W₂IrRh₅ [Amm2, orthorhombic] by r2SCAN -> enthalpy of formation -0.30 eV atom⁻¹
CsRbPdH4 [P-4n2] by MACE-MPA-0 (machine-learned potential) -> enthalpy of formation -0.35 eV atom⁻¹
KCaI3 [R-3] by LDA (remark: doubtful: it includes the strain energy of another functional's geometry) -> enthalpy of formation -1.87 eV atom⁻¹
Ta₃Ga [Pm-3n, cubic] by PET-OMAD-S (machine-learned potential) -> enthalpy of formation -0.14 eV atom⁻¹
Y₂AgHgGa₄Al₂ [C222, orthorhombic] by PBEsol -> enthalpy of formation -0.45 eV atom⁻¹
ordered Mg₀.₅Zn₀.₅Se₀.₂₅S₀.₇₅ [C2, monoclinic] by r2SCAN+D3(BJ) (remark: doubtful: it includes the strain energy of another functional's geometry) -> enthalpy of formation -1.30 eV atom⁻¹
CsInCl₂ [R-3m, rhombohedral] by r2SCAN -> enthalpy of formation -1.56 eV atom⁻¹
MoRu4Co [R3] by PET-OMat-S (machine-learned potential) -> enthalpy of formation 0.02 eV atom⁻¹
Co₂InGe₂ [P-3m1, trigonal] by HSE06 -> enthalpy of formation 0.18 eV atom⁻¹
Mg₂BC₂ [I4/mmm, tetragonal] by PBEsol -> enthalpy of formation 0.20 eV atom⁻¹
NbCrMo [Imma, orthorhombic] by r2SCAN -> enthalpy of formation 0.15 eV atom⁻¹
BaSr₂MgAg₂ [I4mm, tetragonal] by SG4 -> enthalpy of formation -0.12 eV atom⁻¹
NaBeP [P-6m2, hexagonal] by PBEsol -> enthalpy of formation -0.43 eV atom⁻¹
Be2Cd2Se3Te [Pm] by optB88-vdW -> enthalpy of formation -0.49 eV atom⁻¹
CdNbAu₂ [P4/mmm, tetragonal] by BEEF-vdW -> enthalpy of formation -0.11 eV atom⁻¹
Sc₃Ir₃Co₃Al₂In [Imm2, orthorhombic] by PBEsol -> enthalpy of formation -0.65 eV atom⁻¹
Hf2AgIn [P4/mmm] by r2SCAN -> enthalpy of formation -0.09 eV atom⁻¹
Lu₂BiSbO₆ [R3, rhombohedral] by r2SCAN -> enthalpy of formation -2.55 eV atom⁻¹
TlBiS2 [R-3m] by r2SCAN -> enthalpy of formation -0.51 eV atom⁻¹
VWGe₂Si₂ [C2/m, monoclinic] by PET-MAD-S 1.6 (machine-learned potential) -> enthalpy of formation -0.14 eV atom⁻¹
MgCd₂SSe₂ [Immm, orthorhombic] by HSE06 -> enthalpy of formation -0.88 eV atom⁻¹
Ca2Ag [I4/mcm] by r2SCAN -> enthalpy of formation -0.22 eV atom⁻¹
Ba₂LaTaO₆ [C2/m, monoclinic] by PBEsol -> enthalpy of formation -3.17 eV atom⁻¹
ordered Cd₀.₇₅Mg₀.₂₅Se₀.₇₅Te₀.₂₅ [P3m1, trigonal] by PET-MAD-S 1.6 (machine-learned potential) -> enthalpy of formation -0.85 eV atom⁻¹